Calculated properties

## Y2Pt8P (Cm), neutral N interstitial, 33-atom cell, from the pure elements
SCAN+rVV10 results
remark: doubtful: it includes the strain energy of another functional's geometry
E_form: 1.14 eV

## In3Al3PAs5 (R3), neutral P-on-Al antisite (site 2 of 3), 24-atom cell, from the pure elements
N12 results
remark: doubtful: it includes the strain energy of another functional's geometry
E_form: 2.28 eV

## La4PoTe3 (#221), neutral lanthanum vacancy (next to 6 Te), 32-atom cell, from the pure elements
DFT-PBEsol results
remark: doubtful
E_form: 1.94 eV

## barium indium phosphide (BaInP) (#129), neutral indium on the barium site, 24-atom cell, from the pure elements
MACE-MPA-0 (machine-learned potential) results
E_form: 2.37 eV

## CdHg3SeTe3 (#38), neutral mercury on the selenium site, 32-atom cell, from the pure elements
hybrid DFT (HSE06) results
remark: doubtful: it includes the strain energy of another functional's geometry
E_form: 1.94 eV

## Pd2OCl2 (I41/amd), neutral Pd vacancy, 30-atom cell, from the pure elements
DFT (LDA) results
remark: doubtful: it includes the strain energy of another functional's geometry
E_form: 1.88 eV

## barium calcium tantalum oxide (Ba2CaTaO6) (#12), neutral barium vacancy, 30-atom cell, from the pure elements
SevenNet-l3i5 (machine-learned potential) results
E_form: 7.95 eV

## intermetallic Ag5Al7 (#6), neutral silver vacancy (site 3 of 4), 24-atom cell, Al-rich
MACE-MPA-0 (machine-learned potential) results
E_form: 0.50 eV

## intermetallic Y4PtAu3 (#25), neutral yttrium vacancy (next to 5 Au and 2 Pt), 32-atom cell, from the pure elements
PET-OMat-S (machine-learned potential) results
E_form: 2.81 eV

## intermetallic Sc3ZrSn2 (#115), neutral scandium on the zirconium site, 24-atom cell, from the pure elements
vdW-DF-C09 results
remark: doubtful: it includes the strain energy of another functional's geometry
E_form: -0.20 eV

## strontium indium germanide (Sr5InGe2) (#69), neutral strontium vacancy (14-fold site), 32-atom cell, from the pure elements
rev-vdW-DF2 results
remark: doubtful: it includes the strain energy of another functional's geometry
E_form: 1.54 eV

## intermetallic ScRh4Ga3 (#166), neutral scandium vacancy, 32-atom cell, from the pure elements
hybrid DFT (HSE06) results
remark: doubtful: it includes the strain energy of another functional's geometry
E_form: 3.04 eV

## SnSSe (#186), neutral selenium vacancy, 24-atom cell, from the pure elements
r2SCAN+rVV10 results
remark: doubtful: it includes the strain energy of another functional's geometry
E_form: 1.71 eV

## intermetallic IrCuAl6 (#123), neutral iridium vacancy, 32-atom cell, from the pure elements
r2SCAN+rVV10 results
E_form: 2.37 eV

## InGa5Al2P8 (Pm), neutral Al-on-Ga antisite (site 1 of 5), 32-atom cell, from the pure elements
DFT (LDA) results
remark: doubtful: it includes the strain energy of another functional's geometry
E_form: -0.47 eV

## tantalum rhenium selenide (Ta3ReSe8) (#44), neutral selenium vacancy (site 3 of 4), 24-atom cell, from the pure elements
r2SCAN+rVV10 results
E_form: 2.65 eV

## yttrium indium nitride (YIn3N4) (#221), neutral nitrogen vacancy (next to 6 In), 32-atom cell, from the pure elements
PET-MAD-S 1.6 (machine-learned potential) results
E_form: 1.34 eV

## lithium nickel hydride (LiNiH3) (#221), neutral boron interstitial, 40-atom cell, from the pure elements
DFT (LDA) results
remark: doubtful: it includes the strain energy of another functional's geometry
E_form: 2.56 eV

## Cd2Zn2Se3Te (#6), neutral tellurium interstitial, 32-atom cell, from the pure elements
DFT (r2SCAN) results
E_form: 1.97 eV

## manganese platinum selenide (MnPt2Se6), neutral selenium vacancy (next to 1 Mn and 2 Pt) in a sheet, 27-atom cell, from the pure elements
DFT-PBEsol results
E_form: 1.75 eV

## intermetallic Nb8Pd (#139), neutral niobium vacancy (14-fold site), 27-atom cell, Pd-rich
vdW-DF-cx results
remark: doubtful: it includes the strain energy of another functional's geometry
E_form: 3.37 eV

## Hf3ZrSe6Te2 (#10), neutral hydrogen interstitial, 24-atom cell, from the pure elements
rev-vdW-DF2 results
remark: doubtful: it includes the strain energy of another functional's geometry
E_form: 0.77 eV

## intermetallic Hf3Rh2PdAl3 (#157), neutral hafnium on the aluminum site, 27-atom cell, from the pure elements
PET-OMat-S (machine-learned potential) results
E_form: 1.33 eV

## magnesium yttrium tin nitride (Mg2YSnN) (#123), neutral tin on the yttrium site, 30-atom cell, from the pure elements
DFT (LDA) results
remark: doubtful: it includes the strain energy of another functional's geometry
E_form: 4.06 eV